1. SiO2/4H-SiC(11-20) structure after nitridation, Si atom (bonded to 1 H at 1.43 Å and 3 O at 1.61 to 1.63 Å; bonded to the added H; 1.5 Å into the amorphous SiO2 from the interface) at interstitial H (charge -1; 2.4 Å into the amorphous SiO2 from the interface) in a stack: HSE06 ΔSCF (remark: atoms' shifts narrowly missed their lab check; one small model of the interface; the frozen core made Si's shifts 12% too large in test molecules) ΔBE (Si 2p, same atom, with defect minus without) -0.62 eV
2. saddle point for the gas-phase SiI(CH3)3 + HI → SiI2(CH3)2 + CH4 protonolysis reaction, singlet path: ωB97X-D3(BJ) d(Si–C) of the breaking bond 2.15 Å, order of the breaking silicon-carbon bond from Mayer analysis 0.59, d(H–I) of the breaking bond 2.16 Å, order of the breaking hydrogen-iodine bond from Mayer analysis 0.35, Si-I distance (forming bond) 3.11 Å, Mayer's bond order for the nascent silicon-iodine bond 0.35
3. gaseous AlMe2(AsH3)⁻, singlet, in loosely held pieces, anion of: (arsine)dimethylaluminium: PBE0-D3(BJ)//ωB97X-D3(BJ) (remark: another form is lower in this method) singlet–triplet electronic energy gap (E_T − E_S) 0.19 eV
4. amorphous In-Zn-O with In:Zn = 1:2, O atom (bonded to 3 In and 1 Zn at 1.98 to 2.26 Å), defect-free, quenched sample 3: LAK on r²SCAN geometries (remark: such values missed their lab check; a learned potential made the glass) ¹⁷O C_Q -2.27 MHz
5. Rh(111) (clean surface), ordered monolayer of the carboxylic acid C12H22O2 (R-COOH → RCOO* + ½ H2, R = undec-10-enyl), 5.36 molecules per nm², 1 per cell: BEEF-vdW on rev-vdW-DF2 geometries (remark: not checked against measurements) monolayer formation energy per molecule from the uncoated substrate and the vapor (negative values favorable) -1.25 eV, work function of the unfunctionalized surface 5.36 eV
6. hexagonal gallium nitride, defect pair of Ga-site Mn and a vacancy on the Ga sublattice, charge +2, spin 5/2, about Cs symmetry, nucleus: Ga with 4 N at 1.93 to 1.94 Å, 4.53 Å from the atom with the most spin, mean of 2 alike: PBEsol on HSE06 geometries (remark: a state with opposed spins is lower; the ground state is unsure; not a gapped ground state in this method; the isotropic part lacks core polarization) gallium-69 contact hyperfine constant -18.7 MHz, dipolar hyperfine coupling T(⁶⁹Ga) (A∥ = A_iso + 2T) -0.39 MHz
7. reaction MoCp(CO)2(NO)(g) + 3/2 HCHO(g) → Mo(s) + 3/2 C2H2(g) + HCN(g) + 9/2 CO(g) + 2 H2(g): CCSD(T) with measured sublimation enthalpies ΔH_rxn(298 K) 3.61 eV
8. amorphous In-Ga oxide (In:Ga = 3:1), O atom (bonded to 3 In; 2.55 Å from the defect) at an O vacancy with one H 3.6 Å away (charge -1; as H on metal; the missing O was bonded to 3 In and 1 Ga; the metals nearest to the vacant site are Ga at 1.3 Å, In at 1.7 Å, In at 2.6 Å, In at 2.6 Å and In at 3.7 Å): r2SCAN (remark: such values missed their lab check; a learned potential made the glass; metals trap two of the electrons, and in HSE06 such forms are almost never as stable as charge +1) ¹⁷O C_Q 5.87 MHz, EFG tensor asymmetry 0.16
9. (0001) surface of β-Si3N4 bearing 6.0 NH2 and 6.0 NH per square nanometer, band of the N-C stretch of CH3 bonded to N (mixed with the C-C stretch of CH3 bonded to C; the lower in wavenumber of 2 such; one mode per cell) at the reacting site before the step N-Hf(NH2)(NEtMe)2* + NH3 → N-Hf(NH2)2(NEtMe)* + HNEtMe (earlier: Hf(NEtMe)4 binds at N-H and loses NEtMe as HNEtMe, then NH3 replaces the grafted group's NEtMe with NH2, releasing HNEtMe), 1.5 nm² cell: PBEsol mean length of the bonds involved in the stretch 1.445 Å
10. H-covered 4H-SiC(0001) with bilayer steps, apart from the reacting sites, reaction H(g) + SiH2Cl* → SiH2* + HCl(g) (abstraction by a radical) at a surface C atom at a step's edge, a neighbouring C bears H, 2.62 nm² cell: transition-state theory on ωB97M-V//r²SCAN+rVV10 (remark: r2SCAN+rVV10 missed its lab check on barriers) log₁₀ of the rate of crossing the barrier from the gas, per free site, in s⁻¹, at p = 1 Torr and T = 1100 °C 2.9, log₁₀ of the rate of crossing the barrier from the gas, per free site, in s⁻¹, at p = 1 Torr and T = 1350 °C 3.3, log₁₀ of the rate of crossing the barrier from the gas, per free site, in s⁻¹, at p = 1 Torr and T = 1600 °C 3.7
11. titanium disilicide (Fddd), random substitution of silicon by fluorine, 11.9 per 100 lattice sites, or 18% of the Si sites: PBEsol (remark: the lattice partly rebuilt itself on relaxing) r.m.s. atomic displacement √⟨u²⟩ relative to the lattice sites 0.40 Å, maximum principal strain relative to the perfect crystal at equal volume, in any cell, ±2 percentage points 1.7 %
12. amorphous oxide with a metal composition of In:Ga:Zn = 5:1:6, O atom (bonded to 1 In, 1 Ga and 2 Zn; 2.92 Å from the defect) at an O vacancy (charge 0; the missing O was bonded to 2 In and 2 Zn; nearest metals In at 1.8 Å, In at 1.9 Å, Zn at 2.0 Å, Zn at 2.6 Å and Ga at 3.7 Å): r2SCAN (remark: such values missed their lab check; a learned potential made the glass) ¹⁷O C_Q -3.49 MHz, EFG tensor asymmetry 0.42
13. gas-phase silylation reaction RhCl3 + SiHCl3 → Rh(SiCl3)Cl2 + HCl: ωB97X-D3(BJ) H–Si bond length (reacting bond, second reactant) 1.47 Å, MBO of the reacting H–Si bond in reactant 2 0.94
14. cubic yttrium oxide, O-site N, net spin 1 μB at charge +2 and 0 μB at charge +1: DD-r²SCAN (remark: one charge is never the lowest (negative U); the spin is unsure; the host also self-traps holes; such values missed their lab check) 0 K emission peak width (FWHM) for capture of a VBM hole by the +1 charge state 0.60 eV
15. elementary step Ti(CH3)Cl3* → Ti(CH2)Cl3* + H* on the H-precovered (17.1 per nm²) Al-terminated Al3Ti(110) surface, 1.4 nm² cell: RPBE//rev-vdW-DF2 (remark: the search may have missed a lower arrangement of the layer; a lower path may have been missed) forward barrier E_a,fwd, referenced to the adsorbed reactant 1.54 eV
16. Si substituting for Ru in a Ru(0001)/a-Al2O3/Ru(0001) stack, in the electrode's outer plane at interface 1, at a site bonded to 1 O + 9 Ru, 10.5×10¹³ per cm²: HSE06 (remark: one site in one model; run without spin; a hybrid's energy for a metal is a doubtful reference; not checked against measurements) E_form at the electrode E_F (vs. Si and hcp Ru) -2.02 eV
17. near-interface V_O plus H for Al2O3 on As-terminated In0.5Ga0.5As(001), 5.2 Å into the amorphous Al2O3 from interface 1, the upper As-terminated (001) face of In0.5Ga0.5As against Al2O3: HSE06 (remark: one site in one model; a lower structure may be missing; not checked against measurements) energy released on binding a free H atom when E_F lies at the top of the In0.5Ga0.5As valence band 2.45 eV, binding energy with respect to free atomic hydrogen for a mid-gap Fermi level in In0.5Ga0.5As (positive means favourable) 2.71 eV, binding energy relative to an isolated H atom with the Fermi level at the conduction band minimum of In0.5Ga0.5As (positive = bound) 2.97 eV
18. AlSc (Pm-3m), Na diffusing by the vacancy mechanism, on Al's site, paired with a vacancy of Al, rich limits set by the pure elements or spontaneous vacancies, ignoring other compounds: optB86b-vdW on r²SCAN geometries (remark: the same calculation in r2SCAN missed its lab check; the whole cell distorts, so it may depend on the cell's size; an upper bound; diffusion in real samples may be far faster) Sc-rich activation energy for diffusion via equilibrium vacancies 3.15 eV, Al-rich activation energy for diffusion via equilibrium vacancies 4.10 eV
19. gaseous Sn(allyl)2, name: bis(allyl)tin: G0W0@ωB97X-D3(BJ)//ωB97X-D3(BJ) (remark: not checked against measurements) binding energy of occupied level 8, counted from the highest, with levels of like energy grouped 14.4 eV, binding energy of occupied level 9, counted from the highest, with levels of like energy grouped 14.8 eV, binding energy of occupied level 10, counted from the highest, with levels of like energy grouped 14.9 eV, binding energy of occupied level 11, counted from the highest, with levels of like energy grouped 15.5 eV, binding energy of occupied level 12, counted from the highest, with levels of like energy grouped 16.4 eV, binding energy of occupied level 13, counted from the highest, with levels of like energy grouped 18.2 eV
20. α-cristobalite SiO2(101) with 4.9 single silanols per nm², O atom (in C13H17O4Zr; bonded to C and O; accepting an H bond from O; one of 2 alike) of the adsorbed product of the step O-Zr(MeCp)2(OMe)* + O3 → O-Zr(MeCp)(OMe)(MeCpO3)* (earlier: Zr(MeCp)2Me(OMe) binds at O-H and loses Me as CH4), coverage 0.61 per nm²: r²SCAN ΔSCF on r²SCAN+rVV10 geometries (remark: not checked against measurements; the product may have lower forms) O 1s BE shift due to initial-state effects (reference: O attached to one O in an isolated O3 molecule) -0.34 eV
21. fluorinated (-111)-oriented surface of monoclinic-phase HfO2 with fluorine at 18.3 atoms per square nanometre, one impact of a neutral 25 eV Ar atom, incident at 55° from the normal, on a line that passes 1.85 Å from F 1.2 Å above the top and 0.91 Å from F 0.9 Å above the top, slab at 0 K, at the moment of the greatest force on the projectile: PBEsol on r²SCAN geometries (remark: not checked against measurements; one trajectory, not a mean) potential energy referenced to the undisturbed surface and a distant projectile 10.64 eV
22. amorphous Ga-Zn-O with Ga:Zn = 2:1, Zn atom (bonded to 4 O; 3.73 Å from the defect) at interstitial H (charge -1; as H on metal; nearest metals Ga at 1.6 Å, Zn at 1.8 Å, Zn at 3.0 Å, Ga at 3.4 Å and Ga at 3.4 Å): r2SCAN (remark: not checked against measurements; a learned potential made the glass; usually not the lowest form at this charge; without the cell's charged background, about 0.2 eV higher per unit of positive charge; with the core hole its sign may differ) initial-state contribution to the Zn 1s binding energy shift from the average over Zn atoms in the defect-free film -0.32 eV, initial-state Zn 1s core-level binding energy shift relative to the same atom in the defect-free structure -0.08 eV
23. a 4-layer stack of GaS in AbbA CaaC BccB CbbC stacking, sites lettered from the bottom, anions in capitals: rev-vdW-DF2 with spin-orbit coupling (remark: not checked against measurements) fraction of the CBM probability density in layer 1 from the bottom 17 %, fraction of the CBM probability density in layer 2 from the bottom 30 %, fraction of the CBM probability density in layer 3 from the bottom 32 %, fraction of the CBM probability density in layer 4 from the bottom 21 %
24. splitting of surface-bound SiI2OCH3 into surface-bound CH3O and SiI2 on the Si-terminated (210) face of HfSi (b shortest, a longest): harmonic transition-state theory on rev-vdW-DF2 (remark: this method missed its lab check on barriers) log₁₀ of the forward rate constant k_f (s⁻¹) at 200 °C 6.6, log₁₀ of the forward rate constant k_f (s⁻¹) at 300 °C 7.8, log₁₀ of the forward rate constant k_f (s⁻¹) at 400 °C 8.6, log10 of the backward rate constant in site⁻¹ s⁻¹ at 300 °C and unit coverages 5.3